DFT results

formula & case & functional & remark & result \\
\hline
the reaction CHOH* → COH* + H* on Mo/Si-terminated tetragonal MoSi2(110) & - & harmonic transition-state theory on rev-vdW-DF2 & this method missed its lab check on barriers & log10 of the forward rate constant in s⁻¹ (200 °C) 11.4; log10 of the forward rate constant in s⁻¹ (300 °C) 11.8; log10 of the forward rate constant in s⁻¹ (400 °C) 12.1; log10 of the backward rate constant in s⁻¹ (300 °C, per site at unit coverages) 6.3 \\
SiH3OC(CH3)(CHC(CH3)(O))* → acac* + SiH3* step on NiSi(010) (Ni/Si termination, axes b < a < c) & acac: acetylacetonate & harmonic transition-state theory on r2SCAN+rVV10//rev-vdW-DF2 & the same calculation in rev-vdW-DF2 missed its lab check on barriers; a lower, chelated state may have been missed & log10 of the forward rate constant in s⁻¹ (200 °C) 4.3; log10 of the forward rate constant in s⁻¹ (300 °C) 6.0; log10 of the forward rate constant in s⁻¹ (400 °C) 7.2 \\
HCOOH* → COOH* + H* on Mo(110) already carrying 7.1 × 10¹⁴ CO/cm² & supercell area of 1.12 nm² & harmonic transition-state theory on rev-vdW-DF2 & this method missed its lab check on clean surfaces' barriers; the barrier may be too high, as the path starts above the reactants' lowest state & log10 of the forward rate constant in s⁻¹ (200 °C) 9.6; log10 of the forward rate constant in s⁻¹ (300 °C) 10.3; log10 of the forward rate constant in s⁻¹ (400 °C) 10.7; log10 of the backward rate constant in s⁻¹ (300 °C, per site at unit coverages) 5.4 \\
AlI2_ads → AlI_ads + I_ads on aluminum-terminated NiAl(100) & - & harmonic transition-state theory on RPBE//rev-vdW-DF2 & an adsorbate has partly split & log10 of the forward rate constant in s⁻¹ (200 °C) 12.9; log10 of the forward rate constant in s⁻¹ (300 °C) 12.7; log10 of the forward rate constant in s⁻¹ (400 °C) 12.6 \\
elementary step cyclo[CCH2CHCHCCH2CHCH]* + O* -> cyclo[CCH2CHCHCCHCHCH]* + OH* on the Rh(100) surface & - & harmonic transition-state theory on r2SCAN+rVV10//rev-vdW-DF2 & the same calculation in rev-vdW-DF2 missed its lab check on barriers; a lower path, on which other bonds change too, may exist & log10 of the forward rate constant in s⁻¹ (200 °C, per site at unit coverages) 2.0; log10 of the forward rate constant in s⁻¹ (300 °C, per site at unit coverages) 3.9; log10 of the forward rate constant in s⁻¹ (400 °C, per site at unit coverages) 5.2; log10 of the backward rate constant in s⁻¹ (300 °C, per site at unit coverages) 2.6 \\
the reaction Hf(NH)I4* + H* → Hf(NH)I3* + HI* on Hf/N-terminated HfN(100) & - & harmonic transition-state theory on r2SCAN+rVV10//rev-vdW-DF2 & the same calculation in rev-vdW-DF2 missed its lab check on barriers; a much lower path may exist; the path's real top is probably higher; only an estimate, as no saddle converged; a reactant or product has no intact minimum & log10 of the forward rate constant in s⁻¹ (200 °C, per site at unit coverages) -13.0; log10 of the forward rate constant in s⁻¹ (300 °C, per site at unit coverages) -8.4; log10 of the forward rate constant in s⁻¹ (400 °C, per site at unit coverages) -5.2 \\
decomposition of *(CH3)2NNH2 to *N(CH3)2 and *NH2 on NH-modified Ir(111) (NH coverage 7.8 nm⁻²) & supercell area of 1.03 nm² & harmonic transition-state theory on rev-vdW-DF2 & this method missed its lab check on clean surfaces' barriers; the layer has a lower arrangement that the search missed; may be too fast, as any rise to the separated fragments isn't counted & log10 of the forward rate constant in s⁻¹ (200 °C) 3.6; log10 of the forward rate constant in s⁻¹ (300 °C) 4.9; log10 of the forward rate constant in s⁻¹ (400 °C) 5.8 \\
reaction Ru(C2H5)Cp(CO)2* + O* → Ru(C2H5)Cp(CO)* + CO2* on Ru(0001) precovered with 5.0 O per nm² & supercell area of 1.59 nm² & harmonic transition-state theory on rev-vdW-DF2 & this method missed its lab check on clean surfaces' barriers; the barrier may be too low, as DFT didn't follow the whole path; DFT didn't follow the whole path; may be too fast, as any rise to the separated fragments isn't counted & log10 of the forward rate constant in s⁻¹ (200 °C, per site at unit coverages) -3.5; log10 of the forward rate constant in s⁻¹ (300 °C, per site at unit coverages) -0.8; log10 of the forward rate constant in s⁻¹ (400 °C, per site at unit coverages) 1.2 \\